crystal	space group	case	theory	remark	result
anatase TiO<sub>2</sub>	-	titanium-site yttrium (Y<sub>Ti</sub>), μ<sub>tot</sub>(q = 0) = 1 μB, μ<sub>tot</sub>(q = -1) = 0 μB	r²SCAN	the same atoms are lower as another defect; such values missed their lab check	effective phonon energy ħΩ in charge state 0, along the 0/-1 configuration coordinate 32 meV; reorganisation energy λ for q = -1, starting at the q = 0 equilibrium geometry 1.29 eV; Huang–Rhys factor for lattice relaxation after the charge-state change 0 → -1, evaluated in charge state -1 30; effective phonon energy ħΩ in charge state -1, along the 0/-1 configuration coordinate 38 meV; photoluminescence linewidth at 0 K for recombination of a conduction-band electron with the defect in charge state 0 0.58 eV
Ni<sub>2</sub>Al<sub>3</sub>	#164	potassium diffusion by exchange with a vacancy, Al-site species + V_Al pair, chemical-potential range cut off by elemental precipitation or spontaneous vacancies, stability against other compounds not imposed	PBEsol on r2SCAN geometries	the same calculation in r2SCAN missed its lab check; an upper bound; diffusion in real samples may be far faster	activation energy of diffusion with equilibrium vacancies, Ni-rich 2.07 eV; activation energy of diffusion with equilibrium vacancies, Al-rich 3.11 eV
1:1 reaction of aqueous [MoO<sub>2</sub>(C<sub>2</sub>O<sub>4</sub>)<sub>2</sub>]²⁻ with dissolved C<sub>2</sub>H<sub>2</sub>O<sub>4</sub> yielding [MoO<sub>2</sub>(C<sub>2</sub>HO<sub>4</sub>)<sub>2</sub>(C<sub>2</sub>O<sub>4</sub>)]²⁻	-	ligand, in any protonation state: oxalate	ωB97M-V/SMD//B3LYP-D4 with 12 explicit outer waters	not checked against measurements, and ωB97M-V/SMD's mean absolute error on binding constants is 2.5 log units	decimal logarithm of the equilibrium constant K at 25 °C -5.6; standard free energy of reaction (ΔG°_r, 25 °C) 32.0 kJ mol⁻¹
N vacancy with added Cl near the interface of SiO<sub>2</sub> on the polar faces of GaN	-	at a depth of 1.3 Å in GaN, measured from interface 1 between its Ga face (0001) and SiO<sub>2</sub>	HSE	one site in one model	total spin magnetization in charge state 0 0.00 μB; distance from the Cl atom to its nearest bonded neighbor, Ga, in the 0 charge state 2.352 Å; partial charge of the chlorine atom from intrinsic atomic orbitals, charge state 0 0.01 e
CH<sub>3</sub>OH* on Ir(111) at an acac precoverage of 3.1 nm⁻²	-	1.61 nm² cell, acac: acetylacetonate	optB88-vdW//rev-vdW-DF2	the same calculation in rev-vdW-DF2 missed its lab check on clean surfaces; the layer has a lower arrangement that the search missed; the search may have missed a lower arrangement of the layer	E<sub>ad</sub> (negative = bound) -0.51 eV
O-deficient site (V_O) with added Cl close to the a-HfO<sub>2</sub>/a-Al<sub>2</sub>O<sub>3</sub> interface	-	0.1 Å from interface 1 on the amorphous Al<sub>2</sub>O<sub>3</sub> side	HSE	one site in one model; the passivant doesn't stay bonded at the defect; its depth differs with its charge	total spin magnetization in charge state +3 0.00 μB; distance from the Cl atom to its nearest bonded neighbor, O, in the +3 charge state 1.732 Å; partial charge of the chlorine atom from intrinsic atomic orbitals, charge state +3 0.33 e
interstitial K in amorphous Zr<sub>41</sub>Si<sub>11</sub>N<sub>48</sub>	-	relaxation started from the biggest holes in the network, averaged over sites	r²SCAN	not checked against measurements; a learned potential made the glass	solution energy referenced to bulk K 0.82 eV
hydroxylated α-cristobalite SiO<sub>2</sub>(101) (single silanols, 4.9 OH/nm²)	-	band of the O-H stretch of OH bonded to Si (one mode per cell) at the reacting site before the step O-SiMe3* + ZrCl4 → O-ZrCl3* + SiMe3Cl (earlier: SiMe3(NMe2) binds at O-H and loses NMe2 as HNMe2), 1.6 nm² surface cell	GGA-PBEsol	-	average bond length for the stretching mode 0.975 Å